Crystal, Space group, Method, Result
Hg6GeSe, P3m1, r²SCAN+rVV10, D_calc 10.63 g cm⁻³; formation energy ΔEcp relative to the most competing phases 88 meV/atom; atomisation energy per atom 1.38 eV atom⁻¹; electronic density of states at the Fermi level N(EF) 0.21 per eV per atom
VScC2, R-3m, r²SCAN, D_calc 4.77 g cm⁻³; atomisation energy per atom 6.55 eV atom⁻¹; electronic density of states at the Fermi level N(EF) 0.178 per eV per atom
perovskite-type YRh3B, Pm-3m, r²SCAN, D_calc 9.32 g cm⁻³; formation energy ΔEcp relative to the most competing phases -52 meV/atom; atomisation energy per atom 6.15 eV atom⁻¹; electronic density of states at the Fermi level N(EF) 0.60 per eV per atom
VCu3Se2S2, Cmm2, r²SCAN, D_calc 4.68 g cm⁻³; formation energy ΔEcp relative to the most competing phases -2 meV/atom; atomisation energy per atom 4.06 eV atom⁻¹